Computed values

cleavage of hydrogen from surface-bound CH3O, with HCHO and H both staying adsorbed, on Al3Ta(110) terminated by aluminum by rev-vdW-DF2 (remark: not checked against measurements) => ΔEr (each adsorbed species calculated separately) 1.21 eV
gas-phase reaction AlH2(vinyl) → AlH + C2H4 by ωB97M(2)//PBE0-D3(BJ) (remark: not checked against measurements) => ΔrH(298 K) 122.0 kJ mol⁻¹